First-principles data

- strontium calcium oxide Sr4CaO5 (I4/m): r2SCAN+D4 atomic volume 16.4 A^3/atom
- HfTiN2 (C2/m): DFT (r2SCAN) atomic volume 10.6 A^3/atom
- LiAgHgSnS3Te (P1): SOGGA11-X atomic volume 26.5 A^3/atom
- Ag2Cu3 intermetallic (P4/nmm): EAM (force field) (remark: doubtful: it relaxed to a cell whose proportions differ from the given one's by over 8%) atomic volume 13.9 A^3/atom
- Zn2InSiAs4 (Fmm2): PET-OMat-S (machine-learned potential) atomic volume 24.1 A^3/atom
- Cs2MoOF5 (I4mm): DFT (r2SCAN) atomic volume 21.1 A^3/atom
- Pt4Ni3Pd3Cu2 intermetallic (I4/mmm): HISS (remark: doubtful) atomic volume 13.9 A^3/atom
- ScAu3 (Pmmn): PET-MAD-S 1.6 (machine-learned potential) atomic volume 18.1 A^3/atom
- HfMn2Al4 intermetallic (I4/mmm): DFT (PBEsol) atomic volume 14.7 A^3/atom
- GdY2Zn6Al6 intermetallic (Fmmm): MACE-MPA-0 (machine-learned potential) atomic volume 18.7 A^3/atom
- MoPd2 (R-3m): MEAM (force field) atomic volume 15.0 A^3/atom
- Ga3Al2P2Sb3 (R3m): DFT (r2SCAN) atomic volume 25.4 A^3/atom
- IrAlO4 (P21/c): MACE-MPA-0 (machine-learned potential) atomic volume 10.2 A^3/atom
- ScTa2VRu4 (P4/mmm): PET-OMat-S (machine-learned potential) atomic volume 15.5 A^3/atom
- Y7Ni2TeSe (Imm2): HISS atomic volume 25.8 A^3/atom
- Au7Zn2Ga2 intermetallic (Imm2): DFT (r2SCAN) atomic volume 16.9 A^3/atom